DFT results

cubic Ni2PbO4 (No. 227) | WC | mean density of states in a window of roughly ±0.4 eV centred on E_F: 0.520 states/eV per atom | spin polarization ratio near the Fermi energy: 25.89 % | largest on-site spin moment: 1.258 μ_B
monoclinic CoBiS4 (No. 12) | r2SCAN+rVV10 | average nearest-neighbor distance at the 6-coordinate Bi site: 2.645 Å
Ti2CuAg3 (P-6m2) | TM | mean density of states in a window of roughly ±0.2 eV centred on E_F: 0.752 states/eV per atom
hexagonal Ga2Sb (No. 194) | optB86b-vdW | computed energy band gap: 0.00 eV
Cd3Zn2Se2Te3 (R3m) | Stillinger-Weber (force field) (remark: without LO-TO splitting) | highest phonon wavenumber at q = 0 (without LO–TO splitting): 293 cm^-1
rhombohedral CdS (No. 160) | PBEsol (remark: doubtful) | mean high-frequency relative permittivity: 6.310 | static refractive index n(0) averaged over directions: 2.512; vs measured: CdS (P63mc): refractive index 2.48 (at 630 nm); CdS (wurtzite, P63mc): electronic permittivity 5.31
tetragonal LuInV2O8 (No. 82) | optB86b-vdW | excess enthalpy over a mechanical mixture of I41/a LuVO4 and I41/a InVO4: 2.123 meV atom⁻¹
monoclinic ordered Mg0.25Hg0.25Zn0.25Cd0.25Te (No. 8), -3% biaxial strain in the (010) plane | PBEsol | mean atomic volume: 31.5 Å3/atom
orthorhombic Ga2Se3 (No. 62), on the lattice of Sb2Se3 | rVV10 (remark: without LO-TO splitting) | highest phonon wavenumber at q = 0 (without LO–TO splitting): 293 cm^-1
L12 TiCo3 (Pm-3m), +2.4% biaxial strain in the (110) plane | PET-OMat-S (machine-learned potential) | strain energy: 13.66 meV atom⁻¹ | average in-plane stress (tensile positive): 7.536 GPa
orthorhombic TaCo2B4 (No. 71) | rVV10 | mean density of states in a window of roughly ±0.2 eV centred on E_F: 0.280 states/eV per atom
orthorhombic MnPt2 (No. 71) | PET-OMat-S (machine-learned potential) (remark: not the ground state; without LO-TO splitting) | highest phonon wavenumber at q = 0 (without LO–TO splitting): 205 cm^-1